Crystal & Symmetry & Case & Theory & Remark & Result \\
\hline
(chd)Rh* + O* -> Rh* + cyclo[CH(O)CHCH$_2$CH$_2$CHCH]* on rhodium(100) & - & chd: 1,3-cyclohexadiene & r2SCAN+rVV10//rev-vdW-DF2 & the same calculation in rev-vdW-DF2 missed its lab check; the saddle is only one stage's, and another may be higher; a lower path, on which other bonds change too, may exist; the barrier may be too low, as DFT didn't follow the whole path; the barrier may be far too high, as the path may not begin at the reactant's lowest pose; DFT didn't follow the whole path & E$_{act}$ vs. separately adsorbed reactants 1.80 eV \\
4H-silicon carbide & P6$_3$mc & vacant C site neighboring an interstitial H atom, on the quasi-cubic site of C, net spin 0 μB at charge +1 and 1 μB at charge 0 & DD-r2SCAN + one-dimensional multiphonon theory with HSE06 coupling & other routes probably dominate; such values missed their lab check badly, and real capture can be far faster & electron capture cross-section σ$_n$ at 300 K via direct multiphonon emission, defect charge q = +1 before capture 5.7e-19 cm²; direct MPE hole capture cross section at 300 K (initial charge 0) 4.9e-24 cm² \\
a-InGaO (In:Ga = 2:1) & - & O atom (neighbours In at 2.05 Å (which has 5 O), In at 2.09 Å (5 O), In at 2.19 Å (6 O); 2.8 Å from the defect) at interstitial H (charge -1; as H on metal; nearest metals Ga at 1.6 Å, In at 2.3 Å, In at 2.9 Å, In at 3.5 Å and In at 3.6 Å) & r²SCAN & such values missed their lab check; a learned potential made the glass; usually not the lowest form at this charge; includes a lasting rearrangement of the glass; the sign means little, as η is near 1 & C_Q(¹⁷O) -5.25 MHz; quadrupolar asymmetry parameter η$_Q$ 0.89 \\
a-Sc$_2$O$_3$ & - & one triplet O2 molecule, at one cell's bottleneck, in a ring of 4 Sc and 4 O atoms, centred 1.84 Å from the nearest atom of the undisturbed glass, closest contact O to O 2.08 Å & r2SCAN+rVV10 & not checked against measurements; a learned potential made the glass; bonds of the glass change; the search can miss sites where the gas takes an electron or reacts; for the intact gas, which may also react with the glass; the gas is partly an ion, which semilocal DFT favours; some of the gas's spin passes to the glass; a lower path may be missing & overall permeation barrier along the optimal minimum-energy path (MEP) through the glass, referenced to the isolated gas species 4.14 eV; diffusion barrier (highest point on the lowest-barrier path through the glass, relative to the lowest-energy site) 2.78 eV; zero-point contribution to the permeation barrier 0.06 eV \\
reaction Ni(iPr-amd)2* + H* → Ni(iPr-amd)* + HiPr-amd* on Al-terminated NiAl(100) & - & HiPr-amd: N,N'-diisopropylacetamidine, iPr-amd: N,N'-diisopropylacetamidinate & harmonic transition-state theory on RPBE//rev-vdW-DF2 & an adsorbed state has a lower form, perhaps behind a barrier; the path may rise further; a lower minimum lies just before the saddle; only an estimate, as no saddle converged & lg(k$_f$/s⁻¹) at 200 °C, site-normalised, unit coverages -1.0; lg(k$_f$/s⁻¹) at 300 °C, site-normalised, unit coverages 1.0; lg(k$_f$/s⁻¹) at 400 °C, site-normalised, unit coverages 2.4 \\
Ru(0001), with a quarter layer of O in hcp hollows (2×2) & - & N atom (bonded to H, and to 3 Ru of the surface) of intact adsorbed NH, coverage 0.99 per nm² & RPBE ΔSCF on r2SCAN+rVV10 geometries & - & N 1s core-level binding energy relative to E$_F$ (calibrated against one experimental peak) 397.53 eV \\
gas-phase electron-impact dissociative ionization La(NCO)$_3$ + e⁻ → NCO⁺ + La(NCO)$_2$ + 2e⁻ & - & - & B2GP-PLYP-D3(BJ)//ωB97X-D3(BJ) & not checked against measurements & minimum energy thermochemically required for the reaction at 0 K 17.03 eV \\
formation of HCO* and OH* from HCOOH* on molybdenum (110) precovered with CH$_2$CHCHCH$_2$ at an areal density of 1.8 × 10¹⁴ cm⁻² & - & 1.12 nm² cell & RPBE//rev-vdW-DF2 & the layer has a lower arrangement that the search missed; any barrier to entering the layer is left out & transition-state energy relative to the gas-phase reactant -0.36 eV \\
rhombohedral Sb2Te3 & R-3m & interstitial As, with the pure elements as reservoirs & HSE06 & an unsure finite-size correction; a lower state may be missing; not checked against measurements & charge-state +3 formation energy (E$_F$ at the VB maximum) 1.41 eV \\
the aqueous oxidation of the Si-Si bond of SiF3-SiF3 (a cluster model of silicon) by HO2⁻ & - & 3 further explicit waters, etchant at 1 mol/L, multistep oxidation & PBE0-D3(BJ)/SMD//B3LYP-D4 & this method missed its lab check; the change with temperature is unreliable & per-bond log10 TST rate (rate in s⁻¹) for 1 M etchant at T = 80 °C 7.4 \\
palladium & Fm$\bar{3}$m & interstitial I atom, most stable site, I taken from I2 gas & PBEsol on rescaled r2SCAN geometries & not checked against measurements; run without spin, though r2SCAN would give the crystal moments; the small cell strains the interstitial, raising its energy & E$_{sol}$ (no ZPE) 4.48 eV; energy of solution corrected for zero-point vibrations using r2SCAN frequencies 4.50 eV \\
gas-phase protolysis TaH(NH2)2Cp2 + NH3 → Ta(NH2)3Cp2 + H2 & - & - & PBE0-D3(BJ)//ωB97X-D3(BJ) & the same calculation in ωB97M-V missed its lab check on transition metals' reaction enthalpies & heat of reaction ΔH at 298 K -3.3 kJ mol⁻¹ \\
Fe on Zr's site in free-standing monolayer 1T-ZrSe2 & - & - & r2SCAN+rVV10 + SOC & such values missed their lab check & ε(-/2-) − E$_v$ 0.90 eV; E$_c$ − ε(-/2-) -0.21 eV; defect level ε(-1/-2) with respect to the vacuum level -4.93 eV \\
cleavage of the Si–N bond by HF in water for the SiF$_3$-NHBH$_2$ cluster model of SiBN & - & 3 further explicit waters, etchant at 1 mol/L, associative path & r2SCAN-D4/SMD//B3LYP-D4 & this method missed its lab check; the change with temperature is unreliable; ωB97M-V's Si-N barriers are far below those from measured etch rates & per-bond log10 TST rate (rate in s⁻¹) for 1 M etchant at T = 80 °C 6.2 \\
wurtzite AlN & P63mc & B on Al's site next to B on Al's site, charge -1, spin 1/2, about C1 symmetry, nucleus: N with 1 B at 1.58 Å and 3 Al at 1.91 to 1.92 Å, 1.58 Å from the atom with the most spin & DD-PBE0 on HSE06 geometries & this charge is never the stable one & ¹⁴N Fermi contact hyperfine constant 13.2 MHz; nitrogen-14 anisotropic hyperfine parameter (A∥ − a)/2 2.03 MHz; C$_Q$(¹⁴N) 1.40 MHz; local spin population from Voronoi analysis 0.046 electrons \\
Zn_Al defect near the interface between amorphous Al$_2$O$_3$ and the amorphous InGa$_3$Zn$_2$O$_8$ beneath it & - & 4.8 Å into the amorphous Al2O3 from interface 2, at a site bonded to 5 O & HSE06 & one site in one model; shallow levels aren't counted; a stable charge may be missing & stable charge state q for any E$_F$ in the a-InGa$_3$Zn$_2$O$_8$ gap -1 e \\
H_i near the SiO$_2$/4H-SiC(0001) and (000-1) interfaces (structure model 3) & - & 1.2 Å into the amorphous SiO2 from interface 1, the Si face, (0001), of 4H-SiC against SiO2, bonded to 1 C at charge +1, bonded to 1 Si at charge -1, Fermi level at the VBM of 4H-SiC, against H2 molecules & HSE06 & one site in one model; not checked against measurements & ΔH$_f$ (q = +1) -1.84 eV; ΔH$_f$ (q = 0) -0.08 eV; ΔH$_f$ (q = -1) 2.64 eV \\
rutile TiO$_2$ codoped with 1 Gd_Ti and 1 Ta_Ti per 16 f.u. & - & lowest arrangement found, stress-free, space group Cm, the ideal rutile cell's axes a ≤ b & LDA & not checked against measurements; the rutile cell can't hold a distortion that may lower it & a-axis length 4.584 Å; b 4.584 Å; unit-cell dimension c 2.969 Å; volume per formula unit 31.19 Å^3; maximum angular distortion of the unit cell from 90° 0.4 ° \\
diamond cubic Si & Fd-3m & Au on Si's site next to B on Si's site, net spin 2 μB at charge 0 and 3 μB at charge -1 & DD-r2SCAN & the spin is unsure; the pair isn't bound at some charges; such values missed their lab check & vertical photoluminescence energy for electron capture at charge 0 0.52 eV; vertical excitation energy from the defect level to the CBM, initial charge state -1 0.69 eV; vertical luminescence energy for valence-band hole capture, initial defect charge -1 0.46 eV; vertical optical ionization energy, hole to the valence band, initial charge state 0 0.63 eV \\
amorphous multicomponent oxide with In, Ga and Zn cations in a mole ratio of 2:1:3 & - & Ga atom (bonded to 5 O; 2.69 Å from the defect) at an O vacancy holding one H (charge +1; as H on metal; the missing O was bonded to 3 In; nearest metals In at 2.1 Å, In at 2.2 Å, In at 2.6 Å, Ga at 2.7 Å and Ga at 3.2 Å) & LAK on r2SCAN geometries & such values missed their lab check; a learned potential made the glass & ⁷¹Ga quadrupolar coupling constant C_Q 17.8 MHz \\
clean AlSb(110) & - & reaction Ga(CH3)3(g) → Ga(CH3)2* + CH3* (dissociative adsorption; Ga(CH3)2 goes to the Sb atom and CH3 to the Al atom) at two bonded surface atoms (bare Al and bare Sb), 1.61 nm² cell & rev-vdW-DF2//r2SCAN+rVV10 & not checked against measurements & energy change on going from the separated reactants to the product -1.36 eV \\
bare GaP(110) surface & - & etch step COF2(g) → COF (on 1 P) + F (on 1 Ga) (COF2 breaking its C-F bond), 1.25 nm² cell & HSE06-D3(BJ)//r2SCAN+rVV10 & not checked against measurements & energy change from the separated reactants to the product -1.10 eV \\
noncrystalline SiO$_2$ surface with 4.1 OH per 100 Å² & - & etch step (*O)3SiF + CF4(g) → (*O)2SiF2 + *OCF3 (CF4 breaking the Si-O back bond), at the Si that starts bonded to F at 1.58, O at 1.60, O at 1.61 and O at 1.63 Å, whose 1.63 Å bond breaks, 1.45 nm² cell & rev-vdW-DF2//r2SCAN+rVV10 & r2SCAN+rVV10 missed its lab check on barriers; one patch of a glass that a learned potential made; one site of one small amorphous model; the reference surface relaxed to a lower form; the surface is metastable, as it has a lower form & E(TS) − E(adsorbed reactants) 2.88 eV; E(TS) − E(separated reactants) 2.60 eV; reverse activation barrier 4.00 eV; overall forward barrier (maximum energy rise between any two states in reaction order) 2.88 eV \\
otherwise clean InP(110) & - & reaction In(CH3)2* → InCH3* + CH3* (decomposition of an adsorbed fragment; the group's CH3 moves to a surface In atom that is bonded to its site, and its In atom bonds to a surface In atom that is bonded to its site) at two bonded surface atoms (In-CH3 and P-In(CH3)2), 1.47 nm² cell & HSE06-D3(BJ)//r2SCAN+rVV10 & not checked against measurements; the surface rearranged as it relaxed & Δ$_r$E 0.06 eV \\